Computed values

Q: What does r²SCAN+rVV10 give for tetragonal Li2CaI4 (lithium calcium iodide) [No. 82]?
A: The formation energy is -1.47 eV/atom.

Task: estimate the DFT (r2SCAN) result for rhombohedral SbAs (antimony arsenide) [No. 160].
Answer: magnetic moment 0.00 μB/atom

Q: What does hybrid DFT (HSE06) give for Ag2MnF6 [P-3m1]?
A: The calculated band gap is 3.67 eV.

Task: estimate the DFT (r2SCAN) result for monoclinic Na2B2TeO7 [No. 15].
Answer: volume 9.5 Å³/atom

Task: estimate the hybrid DFT (HSE06) result for triclinic Na3GdMn2O6 (sodium gadolinium manganese oxide) [No. 2].
Answer: band gap by HSE06 3.68 eV

Task: estimate the DFT (r2SCAN) result for orthorhombic NaCu2O3 (sodium copper oxide) [No. 65].
Answer: density 4.67 g/cm³ and cohesive energy 3.83 eV/atom

Task: estimate the DFT (PBE) result for tetragonal Mg2AgAlGe2 (magnesium silver aluminum germanide) [No. 115].
Answer: volume 19.4 Å³/atom

Q: What does r²SCAN+rVV10 give for orthorhombic Ba2CuO3 (barium copper oxide) [No. 71]?
A: The formation energy is -2.25 eV/atom.

Q: What does r²SCAN+U give for monoclinic Na4Lu3FeO8 (sodium lutetium iron oxide) [No. 12]?
A: The largest atomic moment is 4.01 μB, the magnetisation is 0.00 T and the lead of parallel spins over the best other order is -3 meV per magnetic atom.

Task: estimate the DFT (r2SCAN) result for monoclinic LiLu2RuO6 (lithium lutetium ruthenium oxide) [No. 14].
Answer: magnetic moment 0.00 μB/atom

Task: estimate the HSEsol result for orthorhombic intermetallic CsCaBi [No. 62].
Answer: calculated band gap 1.72 eV

Task: estimate the PBEsol+DMFT at 600 K, paramagnetic result for orthorhombic Ti3VO8 (titanium vanadium oxide) [No. 65] (double counting: following, kelvin: 600).
Answer: gap of the paramagnet by DMFT 0.3 eV, paramagnet's largest lasting local moment along one axis by DMFT 1.0 μB and largest instantaneous local moment along one axis by DMFT 1.54 μB

Q: What does DFT (r2SCAN) give for HfCu2Zn [Fm-3m]?
A: The formation energy is -0.21 eV/atom.

Q: What does an independent-particle absorption spectrum (r²SCAN+rVV10, shifted to HSE06's gap) give for orthorhombic Ga4SeS5 [No. 25] (gap: HSE06, wavelength: 589, thickness: 500)?
A: The calculated height of the onset of absorption above the band gap is 0.78 eV, the refractive index at 589 nm is 2.55 and the birefringence at 589 nm is 0.078.

Q: What does r²SCAN+U give for rhombohedral NaLi2MoF6 (sodium lithium molybdenum fluoride) [No. 146]?
A: The formation energy is -2.99 eV/atom.

Q: What does hybrid DFT (HSE06) give for rhombohedral CaHfN2 (calcium hafnium nitride) [No. 166]?
A: The calculated least direct gap is 2.34 eV.

Q: What does DFT (PBE) give for CeFeGe3 [I4mm]?
A: The largest atomic moment is 0.41 μB, the magnetisation is 0.00 T, the size of the spin polarisation at Fermi level is 0.0 % and the lead of parallel spins over the best other order is -3 meV per magnetic atom.

Task: estimate the hybrid DFT (HSE06) result for orthorhombic Bi2O3 (bismuth oxide) [No. 62].
Answer: calculated least direct gap 2.85 eV
When Bi2O3 (β, tetragonal, P-421c) is measured, the band gap is 2.58 eV.

Task: estimate the an optimally tuned hybrid with spin-orbit coupling result for KYSe2 [R-3m].
Answer: calculated band gap 3.39 eV

Q: What does r²SCAN+U give for CrOsO4 [P21212]?
A: The spin polarisation of a current along its best direction is 0.0 %, the largest altermagnetic splitting is 0.00 eV, the mean altermagnetic splitting is 0.000 eV and the lead of the best altermagnetic order over the best other is -25.9 meV per magnetic atom.

Task: estimate the the RPA on formation and cohesion (on PBE's orbitals) result for cubic Ca2RuH6 (calcium ruthenium hydride) [No. 225].
Answer: formation energy by the RPA -0.62 eV per atom and cohesive energy by the RPA 3.24 eV per atom

Q: What does DFT (PBE) give for Ta4Ni3P [I4/mcm]?
A: The calculated band gap is 0.00 eV.

Q: What does DFT (r2SCAN) give for MnCr2S4 [Imma]?
A: The formation energy is -1.04 eV/atom.

Task: estimate the r²SCAN+rVV10 result for tetragonal BaNiC2 (barium nickel carbide) [No. 123].
Answer: bulk modulus 67 GPa

Q: What does r²SCAN+rVV10 give for KAsTeO6 [P312]?
A: The shear modulus is 37 GPa and the Young's modulus is 94 GPa.

Q: What does r²SCAN+rVV10 give for rhombohedral Na2DyScSe4 (sodium dysprosium scandium selenide) [No. 166]?
A: The density is 4.96 g/cm³ and the energy above competing phases is 10 meV/atom.

Q: What does DFT (r2SCAN) give for Ba2ZrReO6 [P4/mmm]?
A: The largest atomic moment is 1.25 μB, the magnetisation is 0.00 T and the lead of parallel spins over the best other order is -392 meV per magnetic atom.

Task: estimate the DFT (r2SCAN) result for TlGaSn2Se6 [P1].
Answer: volume 30.6 Å³/atom

Task: estimate the DFT (r2SCAN) result for tetragonal LaFe2As2 (lanthanum iron arsenide) [No. 139].
Answer: formation energy -0.72 eV/atom

Task: estimate the r²SCAN+U result for monoclinic PbVF7 (lead vanadium fluoride) [No. 6] (element: Li).
Answer: mean voltage of filling it with Li 4.74 V and capacity on filling it with Li 67 mAh/g

Task: estimate the DFT (r2SCAN) result for tetragonal intermetallic LaZrSn [No. 139].
Answer: bulk modulus 66 GPa

Q: What does the Bethe-Salpeter equation (on r²SCAN's bands) give for rhombohedral Na3Cd2Cl7 (sodium cadmium chloride) [No. 166]?
A: The binding energy of the lowest singlet exciton by the Bethe-Salpeter equation is 0.597 eV.